Simulation summary

r²SCAN gives Ca5YIn6 in Immm an average atomic basin volume of calcium from Bader analysis of 15.4 Å³, an average atomic basin volume of yttrium from Bader analysis of 19.1 Å³ and an average atomic basin volume of indium from Bader analysis of 39.8 Å³.